* Nb$_6$PdHg (Pm$\bar{3}$): DFT-LDA crystal density 10.54 g/cm^3, density of states at the Fermi energy 1.50 per eV per atom
* Cd$_{3}$Ca$_{4}$H (No. 119): DFT (PBEsol) ρ$_{el}$-ph (T = 300 K, lowest-resistivity direction) 17.21 μΩ·cm, electrical resistivity anisotropy ratio (max/min) 10.97, phonon contribution to the electrical resistivity at 77 K (Ziman formula) 5.09 μΩ·cm, phonon-limited TCR at 300 K 0.36 % per K, Drude scattering time τ at 300 K 13.9 fs, plasma frequency (PBEsol) 3.77 eV
* chalcopyrite AlCuS$_{2}$: HSE06 hybrid DFT computed E$_{g}$^dir 3.16 eV; vs observed: band gap = 3.49 eV (chalcopyrite)
* Sn$_{3}$Ti$_{5}$Se (No. 193): r2SCAN meta-GGA crystal density 6.77 g/cm^3, energy relative to competing phases 3 meV/atom, energy of cohesion 4.56 eV per atom, density of states at the Fermi energy 0.55 per eV per atom